DFT results

Compound  Symmetry  Method  Result
orthorhombic intermetallic ZrRhPdCu  Pmmm  GGA-PBEsol  DOS within ~0.2 eV of E$_F$ 0.206 states/eV per atom; mean Fermi velocity ⟨v$_F$⟩ 3.994 10⁵ m/s; G$_{VRH}$ 88.18 GPa; Young's modulus E in the Hill approximation 229.7 GPa; Poisson's ratio (Voigt–Reuss–Hill average) 0.303; v$_L$ (polycrystal) 5.515 km s⁻¹
orthorhombic GaNOZn  Pca2$_1$  r2SCAN+rVV10  formation energy from the elements -1.19 eV per atom